Crystal & Space group & Theory & Magnetic moment [Bohr magnetons per atom] \\
\hline
MnNaRbO2 & Cccm & r²SCAN & 0.0 \\